[r2SCAN] Si3Ge (P-4m2) with Al on 4.17% of the Si sites (1.5×10²¹ cm⁻³), ordered alloy, periodic array of neutral dopants, site beside 2 Si and 2 Ge, at the undoped r2SCAN lattice, site symmetry mm2 (remark: the same calculation in HSE06 missed its lab check; another form is close in energy, and other methods may prefer it): Δm*_opt/m*_opt due to SOC (undoped host, rigid bands, same p) = 2 %
[r2SCAN] heavily doped Ge (Fd-3m) with Ga substituting for 0.781% of the host atoms (3.4×10²⁰ cm⁻³), periodic array of neutral dopants, at the undoped r2SCAN lattice, conduction band edge taken at L (remark: the same calculation in HSE06 missed its lab check): Δm*_opt/m*_opt due to SOC (undoped host, rigid bands, same p) = 18 %
[r2SCAN] ZnO (P63mc) at a doping level of 2.6×10²¹ cm⁻³ (6.25% substitution of Zn by Sc), regularly spaced neutral dopants, constrained to the pristine r2SCAN cell (remark: the same calculation in HSE06 missed its lab check): relative change in optical effective mass due to spin-orbit coupling for the undoped host with rigid bands at the same electron density = 0.0 %
[r2SCAN] 4H-SiC (P63mc) with As on 6.25% of the Si sites (3.0×10²¹ cm⁻³), periodic array of neutral dopants, site beside 4 C (quasi-cubic), at the undoped r2SCAN lattice, site symmetry 3m (remark: the same calculation in HSE06 missed its lab check; another form is close in energy, and other methods may prefer it): relative change in optical effective mass due to spin-orbit coupling for the undoped host with rigid bands at the same electron density = 0.0 %